Relaxed structures from a DFT study of these cases:
- bulk wurtzite Al0.67Sc0.33N; ordered alloy with zigzag chains of the rarer cation, stress-free
- bulk rock-salt TaN; stress-free
- a shorted capacitor of wurtzite Al0.67Sc0.33N (0001) between Ta-ended TaN(111) electrodes; 8 cation planes thick, ordered alloy with zigzag chains of the rarer cation, rock-salt TaN strained to fit the film, abrupt single-domain model

They can include metastable forms, forms that only their symmetry keeps from distorting, and reference structures, such as a clean host or a free molecule. Many lattices were held, and may come from another functional. Learned potentials proposed many of the starting structures, and made any amorphous part.

A periodic stack of film and electrode (32 Al, 65 N, 16 Sc and 24 Ta atoms), relaxed in r2SCAN+rVV10 with its third lattice vector free:
137
Lattice="5.6364 0 0 0 9.8101 0 1.0395 -1.4686 29.2177" pbc="T T T"
N 2.902 1.8 1.877
N 0.093 3.165 1.876
N 0.13 6.699 1.865
N 2.951 8.017 1.864
N 5.515 0.034 2.067
N 2.707 4.904 2.134
Sc 1.96 -0.006 2.317
Al 4.692 1.7 2.445
Sc 4.791 4.94 2.411
Al 4.726 8.156 2.437
Al 1.87 3.231 2.486
Al 1.901 6.597 2.467
N 4.616 1.809 4.335
N 1.811 6.705 4.348
N 4.636 8.043 4.329
N 1.793 3.129 4.361
N 2.045 0.009 4.53
N 4.863 4.928 4.58
Sc 5.59 0.022 4.795
Sc 2.76 4.917 4.823
Al 2.845 1.688 4.923
Al 5.658 3.233 4.944
Al 5.675 6.617 4.939
Al 2.86 8.145 4.92
N 2.925 1.795 6.809
N 5.74 3.133 6.824
N 5.749 6.715 6.815
N 2.934 8.038 6.805
N 5.509 0.014 7.004
N 2.687 4.921 7.025
Sc 1.963 0.009 7.274
Sc 4.786 4.928 7.274
Al 4.7 1.69 7.395
Al 1.884 3.233 7.396
Al 1.885 6.61 7.398
Al 4.703 8.146 7.399
N 4.627 1.792 9.28
N 1.811 3.132 9.281
N 1.801 6.717 9.285
N 4.623 8.037 9.287
N 2.046 0.011 9.46
N 4.866 4.926 9.467
Sc 5.598 0.007 9.741
Sc 2.773 4.93 9.721
Al 5.665 3.243 9.843
Al 2.848 1.684 9.851
Al 5.665 6.601 9.88
Al 2.848 8.15 9.87
N 2.926 1.783 11.739
N 5.738 3.142 11.724
N 5.733 6.696 11.78
N 2.917 8.055 11.759
N 5.52 -0.001 11.928
N 2.687 4.937 11.9
Sc 4.758 4.908 12.229
Sc 1.956 0.014 12.255
Al 4.718 1.682 12.284
Al 1.89 3.256 12.267
Al 1.888 6.602 12.34
Al 4.692 8.15 12.347
N 1.827 3.153 14.132
N 4.656 1.789 14.158
N 1.813 6.715 14.238
N 4.603 8.053 14.243
N 2.047 0.033 14.497
N 4.837 4.894 14.452
Al 2.884 1.749 14.725
Al 5.709 3.215 14.737
Sc 5.563 0.031 14.763
Sc 2.731 4.915 14.777
Al 5.654 6.604 14.778
Al 2.843 8.146 14.868
N 3.006 1.976 16.569
N 5.732 6.691 16.639
N 2.923 8.082 16.828
N 5.507 0.062 16.937
Sc 2.016 0.17 17.021
Sc 4.87 4.8 16.993
N 2.692 4.953 16.97
Al 1.821 3.233 17.326
Al 1.823 6.625 17.309
Al 4.759 8.124 17.308
Al 4.708 1.795 17.356
Ta 5.645 0.008 19.327
Ta 2.843 4.97 19.278
Ta 2.816 8.265 19.364
Ta 5.628 3.284 19.494
Ta 5.629 6.583 19.618
Ta 2.787 1.638 19.661
N 1.068 4.867 20.548
N 3.878 -0.126 20.648
N 3.778 3.476 20.646
N 3.548 6.593 20.599
N 0.857 1.555 20.659
N 1.074 8.428 20.69
Ta 4.632 1.662 21.721
Ta 1.908 3.268 21.72
Ta 4.717 5.058 21.776
Ta 1.709 6.58 21.774
Ta 4.791 8.073 21.779
Ta 2.027 0.169 21.975
N 2.789 4.967 22.933
N 5.678 0.154 23.017
N 5.657 3.279 22.975
N 2.897 8.225 23.003
N 2.877 1.943 23.096
N 5.965 7.13 23.284
Ta 6.468 5.143 24.047
Ta 3.967 6.607 24.053
Ta 3.7 0.19 24.267
Ta 3.848 3.488 24.297
Ta 1.07 1.707 24.401
Ta 1.185 8.513 24.601
N 1.858 3.576 25.252
N 2.062 6.605 25.331
N 4.782 8.292 25.32
N 4.768 1.928 25.467
N 4.791 5.022 25.48
Ta 5.437 0.216 26.624
Ta 2.896 2.07 26.584
Ta 2.911 5.033 26.627
Ta 5.772 6.664 26.586
Ta 5.854 3.481 26.718
Ta 3.177 8.189 26.716
N 1.202 -1.258 26.801
N 2.802 1.631 28.616
N 5.612 0.422 28.659
N 2.904 5.197 28.663
N 5.726 6.572 28.653
N 5.905 3.477 28.798
N 3.139 8.327 28.868
Sc 6.663 -1.39 28.979
Al 3.857 0.222 29.211
Al 1.059 1.807 29.212
Sc 3.811 3.398 29.153
Al 1.112 5.126 29.195
Al 3.945 6.655 29.196
